DFT results

LDA run on NiCo2Te4 (Fd-3m) finished: formation energy = -0.14 eV per atom